Q: What does DD-r2SCAN give for B incorporated on the C sublattice paired with a C self-interstitial (B_C–C_i) in 4H-silicon carbide (lowest-energy configuration for each charge state) (remark: not checked against measurements)?
A: The lowest principal value of the elastic dipole (positive if it expands the crystal) (charge -1, Fermi level at the valence band top) is 16.3 eV, the middle principal value of the elastic dipole (positive if it expands the crystal) (charge -1, Fermi level at the valence band top) is 22.6 eV and the highest principal value of the elastic dipole (positive if it expands the crystal) (charge -1, Fermi level at the valence band top) is 29.0 eV.

Task: estimate the RPBE//r2SCAN+rVV10 result for the reaction Al(NH3)2* + 3 F* → Al vacancy + AlF3(NH3)2(g) at a top Al atom (originally bonded to 2 O and 2 F) on a-Al2O3 with 7.2 F/nm² (periodic surface cell, 1.11 nm² in area) (remark: not checked against measurements; a state may be metastable; one patch of a glass that a learned potential made; the surface is metastable, as it has a lower form).
Answer: desorption energy of the etch product 1.34 eV

Task: estimate the r2SCAN+rVV10 result for Lu-substituted Al0.67Sc0.33N in the layered hexagonal phase, kept flat, with Lu at 4.17% cation-site occupancy (zero stress, one Al30Sc16Lu2N48 special quasirandom structure (SQS)).
Answer: effective coordination number of Al 4.5, mean bond length of Al 1.980 Å, effective coordination number of Sc 4.8, mean bond length of Sc 2.116 Å, effective coordination number of Lu 4.9 and mean bond length of Lu 2.176 Å

Task: estimate the HSE06 result for Zr incorporated on the Sn sublattice (Zr_Sn) in tetragonal tin monoxide (remark: this charge state isn't settled).
Answer: distance from the Zr atom to its nearest neighbour, O (charge +2) 2.03 Å, displacement of the Zr atom from the lattice site (charge +2) 0.16 Å, distance from the Zr atom to its nearest neighbour, O (charge +1) 2.05 Å and displacement of the Zr atom from the lattice site (charge +1) 0.23 Å

Task: estimate the r2SCAN+rVV10//PBE0-D3(BJ) result for the gas-phase reaction BH2OCH(CH2N(CH3)2)(CH3) → CH3CHCHN(CH3)CH3 + BH2OH (remark: not checked against measurements).
Answer: reaction enthalpy at 298 K 89.2 kJ/mol

Q: What does ωB97M-V//r2SCAN+rVV10 give for acetic acid adsorbed on fluorinated rutile TiO2(110), with 5.2 terminal F and 5.2 bridging F per nm² (coverage 0.87 × 10¹⁴ cm⁻², molecular state) (remark: not checked against measurements; depends on the slab's thickness; the surface is metastable, as it has a lower form)?
A: The adsorption energy (negative if bound) is -0.53 eV.

Q: What does transition-state theory with Eckart tunneling on ωB97M-V//ωB97X-D3(BJ) give for gas-phase ligand exchange between RuCl2(CO)3 and Si2H6 to form RuHCl(CO)3 and SiH3SiH2Cl (remark: not checked against measurements; overstated, as the saddle lies below the reactants)?
A: The log10 of the reaction probability per collision (100 °C, high-pressure limit) is 0.0, the log10 of the reaction probability per collision (200 °C, high-pressure limit) is -0.1, the log10 of the reaction probability per collision (300 °C, high-pressure limit) is -0.7 and the log10 of the reaction probability per collision (400 °C, high-pressure limit) is -1.4.

Q: What does r²SCAN give for InP (F-43m) with 6.25% of the P atoms replaced by Si (1.2×10²¹ cm⁻³) (neutral dopants in a periodic supercell, lattice constants fixed at the undoped r2SCAN+rVV10 values, without SOC) (remark: not checked against measurements)?
A: The shift of the valence band edge on doping (aligned at the host's cores) is 0.232 eV, the spectral weight kept by the valence band edge is 88 %, the share of the valence band edge on Si is 8.3 %, the shift of the conduction band edge on doping (aligned at the host's cores) is 0.169 eV, the spectral weight kept by the conduction band edge is 96 % and the share of the conduction band edge on Si is 1.9 %.

Q: What does detailed balance with unit sticking on optB88-vdW//rev-vdW-DF2 give for CH3CH(CH3)NC(CH3)NC(CH3)CH3 on the Al/Ni-terminated (110) surface of NiAl (remark: the same calculation in rev-vdW-DF2 missed its lab check on binding energies)?
A: The log10 of the desorption rate constant in s⁻¹ (200 °C) is 2.8, the log10 of the desorption rate constant in s⁻¹ (300 °C) is 5.9 and the log10 of the desorption rate constant in s⁻¹ (400 °C) is 8.1.

Q: What does ωB97M-V//ωB97X-D3(BJ) give for the dissociation of ZrS⁺ in vacuum into a neutral zirconium atom and a singly charged sulfur cation (remark: not checked against measurements; an atom's spin-orbit lowering may be too small)?
A: The dissociation energy at 0 K is 9.02 eV.

Task: estimate the ωB97M-V//ωB97X-D3(BJ) result for the gas-phase dissociative electron attachment e⁻ + MoOCl(OH) → MoCl(OH)⁻ + O (remark: not checked against measurements).
Answer: thermochemical threshold energy at 0 K 5.15 eV

Q: What does RPBE//rev-vdW-DF2 give for the reaction Ti(CH3CH(CH3)O)* → Ti* + CH3CH(CH3)O* on Si-terminated C49-TiSi2(021) (axes a < c < b) (remark: the saddle has no imaginary mode on a rigid slab)?
A: The activation barrier from the adsorbed reactant is 2.03 eV.

Q: What does optB88-vdW//r2SCAN+rVV10 give for the reaction [C2H5S]* + Hf(NMe2)4 → NMe2* + [C2H5S]Hf(NMe2)3 (Hf(NMe2)4 = tetrakis(dimethylamido)hafnium) at a full inhibitor layer of diethyl sulfide (bound by Et2S → C2H5S* + C2H5*; 2.7 per nm²) on clean (110) facet of W (1.48 nm² of surface per supercell) (remark: not checked against measurements; from a constrained structure, not a true saddle; the constraint may raise the top)?
A: The transition-state energy (relative to the separated reactants) is 1.23 eV and the activation barrier (from the adsorbed state) is 2.16 eV.

Task: estimate the ωB97M-V//ωB97X-D3(BJ) result for the gas-phase dissociation ZnMeF⁺ → ZnF + CH3⁺ (remark: not checked against measurements).
Answer: dissociation energy at 0 K 2.33 eV

Task: estimate the rev-vdW-DF2//r2SCAN+rVV10 result for the reaction CH3* + H* → CH4(g) (recombinative desorption) at two neighbouring rebonded atoms at a step's foot (Si-CH3 and Ge-H) on otherwise clean Si(001)-(2×1) with rebonded SB step edges (slab model with a 4.73 nm² lateral cell) (remark: r2SCAN+rVV10 missed its lab check on barriers; its electronic state is in doubt; other bonds change too; the steps were kept buckled, though a level form with spins is lower in some methods).
Answer: reverse barrier (from the adsorbed products) 1.42 eV

Task: estimate the HSE06 on r2SCAN geometries result for an O atom (neighbours Ga at 1.78 Å (which has 3 O), Zn at 1.96 Å (5 O), Zn at 2.03 Å (4 O); 3.0 Å from the defect) at an O vacancy (charge +1; the missing O was bonded to 1 In and 3 Ga; nearest metals Ga at 1.6 Å, Ga at 1.8 Å, Ga at 2.3 Å, In at 2.4 Å and Ga at 3.2 Å) in amorphous In-Ga-Zn-O (In:Ga:Zn = 1:3:2) (remark: not checked against measurements; a learned potential made the glass; this form is never the stable one in HSE06).
Answer: isotropic ¹⁷O hyperfine coupling -27.3 MHz, principal ¹⁷O hyperfine value (smallest in size) -8.8 MHz, principal ¹⁷O hyperfine value (middle in size) -9.1 MHz and principal ¹⁷O hyperfine value (largest in size) -63.9 MHz

Q: What does rev-vdW-DF2 give for the reaction CH3OH* → CH3* + OH* on Ru(0001) precovered with 1.3 (EtCp) per nm² (slab area 1.59 × 10⁻¹⁴ cm² per cell) (remark: this method missed its lab check on clean surfaces' barriers; only an estimate, as no saddle converged)?
A: The activation barrier from the adsorbed reactant is 1.35 eV, the reverse activation barrier from the separately adsorbed products is 2.21 eV and the energy of the transition state relative to the gas-phase reactant is 0.70 eV.

Q: What does r2SCAN + Landauer transport give for Ag substituting for Co at the Σ11 (113)[1-10] symmetric tilt grain boundary in fluorite CoSi2 (2.13 solute atoms per nm²) (remark: this method missed its lab check on pure metals' clean boundaries; may not be converged)?
A: The specific resistance added to the clean boundary's is 0.48 fΩ m², the specific resistance is 2.47 fΩ m², the mean electron reflection probability is 66.4 % and the Landauer conductance per area is 0.2694 ×10¹⁵ S/m².

Task: estimate the RPBE on r2SCAN+rVV10 geometries result for one Sn atom on a free-standing pristine HfSe2 monolayer with the octahedral 1T structure (remark: not checked against measurements; may not be converged; assumes that the spin changes freely).
Answer: barrier to pass through the sheet from where it lands 3.17 eV

Task: estimate the HSE06 ΔSCF on r2SCAN geometries result for Sc incorporated on the Hf sublattice (Sc_Hf) in ordered Hf0.5Zr0.5O2 (space group Pc) (polar orthorhombic phase, Hf and Zr in alternate (001) planes, charge -1, atom: O with 2 Zr at 2.10 to 2.24 Å, 1 Hf at 2.19 Å and 1 Sc at 2.19 Å, 2.2 Å from the defect) (remark: such values missed their lab check).
Answer: core-level O 1s binding-energy shift (relative to the same site in the perfect crystal) -0.44 eV and core-level O 1s binding-energy shift (relative to the mean over O's sites in the perfect crystal) -0.19 eV

Q: What does DD-RSH-CAM give for Al on C's site in Si2CN4 (space group Aea2) (remark: this method missed its lab check)?
A: The highest stable charge is 3 e and the lowest stable charge is -1 e.

Task: estimate the r2SCAN+rVV10 result for an inhibitor layer of diethyl sulfide (bound by Et2S → Et2S*) on amorphous HfO2 surface with an OH density of 6.7 nm⁻² (1.19 nm² of surface per supercell) (remark: this method missed its lab check on layers' densities and losses; one patch of a glass that a learned potential made; this layer may not form).
Answer: reaction energy per added molecule (from 0 to 0.8 per nm²) -1.21 eV, reaction energy per added molecule (from 0.8 to 1.7 per nm²) -0.69 eV and reaction energy per added molecule (from 1.7 to 2.5 per nm²) -0.81 eV

Task: estimate the HSE06 result for La replacing Hf in the TiN(001) / a-HfO2 / TiN(001) stack with 5.2 O atoms per nm² in excess (7-fold O-coordinated site in a-HfO2, 9.5 Å from the electrode's outermost plane at interface 2, 8.6×10¹³ cm⁻²) (remark: one site in one model).
Answer: charge state at the electrode's Fermi level -1 e, number of Bader electrons that the electrode gains from the defect -0.32, length of the La atom's shortest bond, to O 2.28 Å and Bader charge of the La atom 2.21 e

Task: estimate the PBEsol on HSE06 geometries result for a substitutional Au dopant paired with interstitial H (Au_Si–H_i) in silicon (charge 0, spin 1, about Cs symmetry, nucleus: Si with 3 Si at 2.33 to 2.35 Å and 1 Au at 2.48 Å, 2.48 Å from the atom with the most spin, mean of 2 alike) (remark: the ground state is unsure).
Answer: net spin on the atom (in its Voronoi cell) 0.218 electrons

Q: What does r2SCAN+rVV10 give for the reaction SiHCl3 → SiCl3* + H* on dehydrated amorphous SiO2 with 1.4 free OH groups per nm² and strained, exposed Si atoms (1.45 nm² of surface per supercell) (remark: one patch of a glass that a learned potential made; the slab has a lower form)?
A: The Bader charge of the reacting O atom at the transition state is -1.66 e and the Bader charge of the reacting H atom at the transition state is -0.73 e.

Task: estimate the PBEsol result for wurtzite-structure Al0.75Sc0.25N with 16.7% of its cation sites occupied by La ((0001) thin film, in-plane biaxial strain +1%, one Al28Sc12La8N48 quasirandom supercell, homogeneous ferroelectric switching along the path through the planar h-BN-like configuration) (remark: not checked against measurements).
Answer: switching barrier 225.7 meV per formula unit, energy of the reversed state relative to the start, with the dopants left in place -5.2 meV per formula unit and spontaneous polarization (half the charge switched along c) 96.6 μC/cm²

Q: What does harmonic transition-state theory on rev-vdW-DF2 give for the decomposition SiICH3* → SiCH3* + I* over Si-terminated PtSi(011), indexed with b < a < c (remark: this method missed its lab check on barriers)?
A: The log10 of the forward rate constant in s⁻¹ (200 °C) is 11.1, the log10 of the forward rate constant in s⁻¹ (300 °C) is 11.4, the log10 of the forward rate constant in s⁻¹ (400 °C) is 11.5 and the log10 of the backward rate constant in s⁻¹ (300 °C, per site at unit coverages) is 7.7.

Task: estimate the r²SCAN result for Cu impurity at the Σ9 (221)[1-10] symmetric tilt grain boundary in face-centered cubic Al (solute coverage of one atom per 0.96 nm²) (remark: only its sign was checked against measurements).
Answer: Rice-Wang change in the work of separation per solute atom (negative if embrittling) (solute left where the cleavage finds it) 0.58 eV and change in the work of separation per area (solute left where the cleavage finds it) 0.10 J/m²

Q: What does r2SCAN-D4/SMD//B3LYP-D4 with no outer waters give for the aqueous conversion of [Pb(H2O)6]²⁺ (distorted pentagonal pyramidal, singlet) to [Pb(H2O)4]²⁺ (seesaw, singlet) (balancing H2O in the liquid state) (remark: not checked against measurements)?
A: The standard Gibbs energy change at 25 °C is 0.9 kJ/mol.

Q: What does CCSD(T)//PBE0-D3(BJ) give for the gas-phase reaction Al(NEt2)3 + HF → AlF(NEt2)2 + HNEt2 (remark: not checked against measurements)?
A: The reaction enthalpy at 298 K is -109.8 kJ/mol.

Q: What does HSE06 ΔSCF give for an O atom (bonded to 2 Si at 1.65 to 1.75 Å with an angle of 142°; 2.5 Å from the defect's centre; 2.1 Å into the Si from the interface) at a regular Si-Si bond with added H (charge -1; 1.6 Å into the Si from the interface) in a stack of Si(001)–SiO2 interface model 2 (remark: atoms' shifts narrowly missed their lab check; one small model of the interface)?
A: The core-level O 1s binding-energy shift (relative to the same atom without the defect) is -1.22 eV.

Task: estimate the ωB97X-D3(BJ) result for gaseous SO2H2 (name: dihydridodioxosulfur).
Answer: Hirshfeld charge on the S atom 0.48 e, Hirshfeld charge on each O atom -0.32 e and Hirshfeld charge on each H atom 0.08 e